{"formula": "a shorted capacitor of polar (Pca21) Hf0.5Zr0.5O2 (001) between Mo(110) electrodes", "case": "8 cation planes thick, ordered alloy, bcc Mo strained to fit the film, abrupt single-domain model, polarization counted from cubic fluorite, with 1/2 O added and 1/2 H added for each outermost cation at its top interface, polarized away from the top interface, at the interface that the polarization points toward", "xc": "r2SCAN+rVV10", "remark": "not checked against measurements; the film reconstructed here", "density of atomic contacts across the interface between film-side Zr and electrode-side Mo [per nm²]": 13.9, "minimum d(Zr–Mo) across the interface (film Zr, electrode Mo) [Å]": 2.80, "average contact length d_avg from zirconium in the film to molybdenum in the electrode [Å]": 3.19}